First-principles data

## Co3Ni3PdZn [P4mm]
PBEsol results
theoretical band gap: 0.00 eV

## cubic CsSrF3 [Pm-3m]
GW (G0W0 from PBE) results
theoretical band gap: 9.45 eV

## Th3Cd5 [Cmcm]
r²SCAN results
theoretical band gap: 0.00 eV

## tetragonal SnSiO4 [I41md]
HSE06@PBE results
theoretical band gap: 4.39 eV

## tetragonal HfZr2SnO8 [I-4]
PBEsol results
theoretical band gap: 3.66 eV

## Cu2HfGeO6 [R3], at 4 GPa
LDA results
theoretical band gap: 0.00 eV

## trigonal CSi11 [P3m1]
r²SCAN results
theoretical band gap: 0.00 eV

## tetragonal BaCaTi2O6 [I4mm]
GW (G0W0 from PBE) results
theoretical band gap: 3.81 eV